{"formula": "Ag_Ta defect 1.3 Å beneath the Al-terminated (110) surface of Al3Ta", "case": "off-site relaxation of Ag", "xc": "BEEF-vdW on rescaled rev-vdW-DF2 geometries", "remark": "the same calculation in rev-vdW-DF2 missed its lab check on pure metals", "E_f(Ag_Ta) with respect to solid Ag and Ta [eV]": 1.33, "energy change on moving the impurity to this site from an equivalent site 4.0 Å below the surface [eV]": -0.45}
{"formula": "substitutional C atom in the top layer of Rh(111)", "case": "off-site relaxation of C", "xc": "BEEF-vdW on rescaled rev-vdW-DF2 geometries", "remark": "the same calculation in rev-vdW-DF2 missed its lab check on pure metals; metastable, as the impurity lies lower away from the site", "energy cost of replacing one rhodium atom by carbon, relative to gaseous CH4 less 2 H2 and to solid rhodium [eV]": 2.70, "energy change on moving the impurity to this site from an equivalent site 4.3 Å below the surface [eV]": -0.93}